Calculations on a defect pair of a substitutional Ge dopant and an interstitial N atom ($\mathrm{Ge_{Si}}$–$\mathrm{N_{i}}$) in diamond cubic silicon [Fd-3m, no. 227] (charge 0, spin 1/2, about Cs symmetry, nucleus: Si with 1 N at 1.76 Å, 2 Si at 2.33 Å and 1 Ge at 2.49 Å, 3.0 Å from the atom with the most spin) with HSE (remark: the isotropic part lacks core polarization) yield a Fermi-contact hyperfine coupling a for silicon-29 of -53.9 MHz and a ²⁹Si anisotropic HFCC A$_{aniso}$ (A∥ = A$_{iso}$ + 2A_aniso) of -1.50 MHz.